{"formula": "R-3m NaLuS2(0001) on R-3m KLuS2(0001)", "xc": "r2SCAN+rVV10", "work of separation [J/m²]": 1.34, "shortest distance across [Å]": 2.98, "interface dipole [eV]": 1.54}
{"formula": "tetragonal Zr3GeO8(001)/tetragonal ZnP2(001) junction", "xc": "r2SCAN+rVV10", "work of separation [J/m²]": 0.847, "shortest distance across [Å]": 2.09, "interface dipole [eV]": -0.0320}
{"formula": "Pbcn W2C(101) on F-43m ScPtSb(110)", "xc": "r2SCAN+rVV10", "remark": "this method failed a lab check: work of separation", "work of separation [J/m²]": 2.94}
{"formula": "rock-salt InTe(100)/tetragonal SnF4(001) junction", "xc": "r2SCAN+rVV10", "remark": "this method failed a lab check: work of separation", "work of separation [J/m²]": 0.357}
{"formula": "Os(0001)/TaN-terminated Ta2N(−12−11) interface", "xc": "r2SCAN+rVV10", "work of separation [J/m²]": 5.12, "work of adhesion (at most twice the metal's surface energy) [J/m²]": 5.12, "contact angle [degrees]": 66.1, "spacing [Å]": 2.18}
{"formula": "L21 Co2FeAl(111)/4H-CdBr2(0001) [4H polytype] junction", "xc": "r2SCAN+rVV10", "remark": "this method failed a lab check: work of separation", "work of separation [J/m²]": 0.564}
{"formula": "monoclinic ScAl3N4(010) [wurtzite (11-20)]/monoclinic NiPS3(001) junction", "xc": "r2SCAN+rVV10", "work of separation [J/m²]": 0.400, "shortest distance across [Å]": 2.94, "interface dipole [eV]": -0.116}
{"formula": "hexagonal BN(0001)/cubic Ge(100) junction, fit 2", "xc": "r2SCAN+rVV10", "work of separation [J/m²]": 0.245, "shortest distance across [Å]": 3.28, "interface dipole [eV]": -0.294}
{"formula": "tetragonal LaOF(001)/hexagonal WS2(0001) junction, fit 2", "xc": "r2SCAN+rVV10", "work of separation [J/m²]": 0.369, "shortest distance across [Å]": 2.87, "interface dipole [eV]": 0.0387}
{"formula": "tetragonal Nb5Se4(100)/orthorhombic AlGaN2(010) [wurtzite (10-10)] junction", "xc": "r2SCAN+rVV10", "remark": "this method failed a lab check: work of separation", "work of separation [J/m²]": 0.475}
{"formula": "orthorhombic Sr2Nb2O7(010)/β-ZrMo2O8(001) junction", "xc": "r2SCAN+rVV10", "work of separation [J/m²]": 0.941, "shortest distance across [Å]": 2.07, "interface dipole [eV]": -0.826}
{"formula": "perovskite Ti3AlC(100)/orthorhombic AlTaO4(010) junction", "xc": "r2SCAN+rVV10", "remark": "this method failed a lab check: work of separation", "work of separation [J/m²]": 1.61}
{"formula": "cubic Na2Se(111)/cubic CdS(111)B junction, fit 3", "xc": "r2SCAN+rVV10", "work of separation [J/m²]": 0.924, "shortest distance across [Å]": 2.65, "interface dipole [eV]": -1.37}
{"formula": "cubic NaCl(100)/tetragonal Ga2Te5(101) junction", "xc": "r2SCAN+rVV10", "work of separation [J/m²]": 0.170, "shortest distance across [Å]": 3.19, "interface dipole [eV]": -0.0857}
{"formula": "rutile RuO2(100)/body-centered tetragonal In(001) junction", "xc": "r2SCAN+rVV10", "work of separation [J/m²]": 1.74, "shortest distance across [Å]": 2.06, "contact potential [eV]": 1.65}
{"formula": "cubic Mo3Ga(100)/tetragonal Ti5Si4(001) junction", "xc": "r2SCAN+rVV10", "work of separation [J/m²]": 5.12, "shortest distance across [Å]": 2.49, "contact potential [eV]": -0.259}